WRuCoPd (Pmmm) by MS-B86bl -> density of states within about 0.2 eV of the Fermi energy 0.560 states/eV per atom, mean Fermi speed 4.138 10⁵ m/s, spin polarization near the Fermi level 13.66 %, maximum site-projected spin moment 1.335 μB
NiS2 (P-3m1) by rSCAN -> density of states within about 0.2 eV of the Fermi energy 0.390 states/eV per atom, mean Fermi speed 3.894 10⁵ m/s
AlAg2Pd2 (I4/mmm), strained +4.5% in shear between [100] and [001] by r2SCAN+D3(BJ) -> density of states within about 0.2 eV of the Fermi energy 0.247 states/eV per atom, E(ε) − E(0) 6.605 meV per atom, shear stress σs 3.140 GPa
Ti3GaC (Pm-3m) by SG4 -> density of states within about 0.2 eV of the Fermi energy 0.596 states/eV per atom, modulus of rigidity (Hill average) 107.4 GPa, E_Hill 264.8 GPa, elastic stiffness c11 357.4 GPa, elastic stiffness c12 69.30 GPa, elastic stiffness c44 88.06 GPa
Ru2V (Immm), under biaxial strain of -1.6% in the (100) plane by r2SCAN -> density of states within about 0.2 eV of the Fermi energy 1.300 states/eV per atom, mean Fermi speed 3.519 10⁵ m/s, E(ε) − E(0) 9.515 meV per atom, average in-plane normal stress (+ tensile, − compressive) -7.089 GPa
Zn2LaBaSi2 (P-3m1), under biaxial strain of +2% in the (0001) plane by r2SCAN -> density of states within about 0.2 eV of the Fermi energy 0.538 states/eV per atom, E(ε) − E(0) 8.489 meV per atom, average in-plane normal stress (+ tensile, − compressive) 2.692 GPa
TiC (P-6m2) by LAK -> density of states within about 0.2 eV of the Fermi energy 0.169 states/eV per atom, mean Fermi speed 2.854 10⁵ m/s
ScMgS2 (R-3m) by BEEF-vdW -> density of states within about 0.2 eV of the Fermi energy 0.479 states/eV per atom, mean Fermi speed 4.053 10⁵ m/s, ħω_p (directional average) 3.757 eV, unscreened plasma energy in the basal plane 4.242 eV, intraband plasma energy for polarisation parallel to the c axis 2.521 eV, (ρλ)_avg over directions 16.04 10⁻¹⁶ Ω m²
Ru2Si3 (I4/mmm), on the lattice of Ru2Al3 by HSE06 (remark: doubtful: a missing or small moment may come from starting with too little spin, or none) -> density of states within about 0.2 eV of the Fermi energy 0.643 states/eV per atom
Ti4N (Pm-3m) by r2SCAN -> density of states within about 0.2 eV of the Fermi energy 0.925 states/eV per atom, modulus of rigidity (Hill average) 87.96 GPa, E_Hill 224.3 GPa, elastic stiffness c11 268.5 GPa, elastic stiffness c12 115.2 GPa, elastic stiffness c44 96.42 GPa
AgLiPd2Zr2 (Amm2) by HSE06 -> density of states within about 0.2 eV of the Fermi energy 0.320 states/eV per atom, modulus of rigidity (Hill average) 48.70 GPa, E_Hill 128.2 GPa, ν (Hill average) 0.316, longitudinal sound speed in the polycrystalline material 4.747 km/s, transverse wave speed cT in a polycrystalline solid 2.463 km/s
AlIn2NAs2 (Cm) by r2SCAN -> density of states within about 0.2 eV of the Fermi energy 0.021 states/eV per atom
AlPtGe (F-43m), lattice fixed to that of PtAlSn by PBEsol+SOC -> density of states within about 0.2 eV of the Fermi energy 0.361 states/eV per atom, mean Fermi speed 8.117 10⁵ m/s
Au2PtTi (P4/mmm) by HSE06 -> density of states within about 0.2 eV of the Fermi energy 0.359 states/eV per atom, spin polarization near the Fermi level 32.91 %, maximum site-projected spin moment 1.373 μB
Mo2NbSe2Te4 (P3m1), under 4.5 GPa by rVV10 -> density of states within about 0.2 eV of the Fermi energy 0.435 states/eV per atom
Sn4Cr (Im-3m) by GAM -> density of states within about 0.2 eV of the Fermi energy 0.554 states/eV per atom, spin polarization near the Fermi level 47.20 %, maximum site-projected spin moment 3.275 μB